DFT (LDA) predicts that a 2D form of TeAsI [P21/m, no. 11] (4 layers) has a calculated bandgap energy of 0.93 eV.
rev-vdW-DF2 gives the (010) facet of CsPdBr3 (cesium palladium bromide) [C2/m, no. 12] (5.4 Å film) a calculated bandgap energy of 1.52 eV.
hybrid DFT (HSE06) predicts that the (110) facet of MgZrZn2 intermetallic [Fm-3m, no. 225] (16.1 Å film) has a calculated bandgap energy of 0.00 eV.
hybrid DFT (HSE06) gives KRbCoF6 [F-43m] (remark: doubtful: the run may have ended in a false, metastable or unconverged electronic or spin state) a calculated bandgap energy of 0.90 eV.